{"compound": "HfMoN2 (hafnium molybdenum nitride)", "space_group": "No. 187", "system": "+0.8% equibiaxial strain in (10-10)", "method": "GGA-PBEsol", "atomic volume [A^3/atom]": 10.8}
{"compound": "CsW3Cl9 (cesium tungsten chloride)", "space_group": "No. 147", "system": "-0.8% equibiaxial strain in (0001)", "method": "GGA-PBEsol", "atomic volume [A^3/atom]": 25.9}
{"compound": "Ni-Cu-Sn compound Ni3Cu3Sn2", "space_group": "No. 6", "method": "PET-OMat-S (machine-learned potential)", "ΔH_f [eV atom⁻¹]": -0.09}
{"compound": "AgCo4InS8", "space_group": "F-43m", "system": "at 4 GPa", "method": "HSE", "calculated energy gap [eV]": 1.42}